tetragonal BInN2 in P-4m2, tetragonal by DFT-PBE → electron effective mass 0.15 mₑ
tetragonal Al2As2GaP in I-4m2, tetragonal by DFT-PBE → electron effective mass 0.12 mₑ
c-BN, ε_biax = -1% in the (111) plane by DFT-PBE → electron effective mass 0.38 mₑ
rhombohedral Al4As3P in R3m, rhombohedral by DFT (r2SCAN) → electron effective mass 0.32 mₑ
tetragonal indium aluminum nitride (InAl2N3) in I-4m2, tetragonal by DFT-PBEsol → electron effective mass 0.21 mₑ
Sr2ZnN2 in I4/mmm, on the lattice of Ca2ZnN2 by DFT-PBEsol (remark: doubtful) → electron effective mass 0.82 mₑ
hexagonal Na3Sb in P6_3/mmc, hexagonal, ε_biax = +1% in the (0001) plane by DFT-PBEsol → electron effective mass 0.06 mₑ
rhombohedral gallium scandium nitride (GaScN2) in R3m, rhombohedral, in the unit cell of GaAlN2 by DFT-PBEsol → electron effective mass 0.27 mₑ
BaAgTeF in P4/nmm by DFT-PBEsol → electron effective mass 0.25 mₑ
trigonal scandium indium nitride (ScInN2) in P3m1, trigonal by rev-vdW-DF2 → electron effective mass 0.20 mₑ
tetragonal B2GaN2P in I-4m2, tetragonal, in the unit cell of AlB2N2P by r²SCAN+rVV10 → electron effective mass 0.39 mₑ
sphalerite-type CdTe, ε_biax = +2.4% in the (001) plane by DFT-PBE → electron effective mass 0.05 mₑ [measured: unstrained CdTe (F-43m): electron mass = 0.11 m_e (298 K)]
YAlN2 in P3m1 by DFT (r2SCAN) → electron effective mass 0.26 mₑ
2H-S2Sn, ε_biax = -2% in the (0001) plane by PBE+D3 → electron effective mass 0.37 mₑ
cubic gallium aluminum arsenide (GaAl3As4) in P-43m, cubic by DFT-PBEsol → electron effective mass 0.14 mₑ
tetragonal Al2GaNP2 in I-4m2, tetragonal by PBEsol+D3(BJ) → electron effective mass 0.12 mₑ